PBEsol gives SnO2 (P42/mnm, tetragonal) (rutile-type, (010)[001] shear, all other stress components relaxed) (remark: the same calculation in r2SCAN missed its lab check; another distortion may set in much earlier) an ideal shear strength τ_max (first peak of true stress vs. strain) of 20.9 GPa.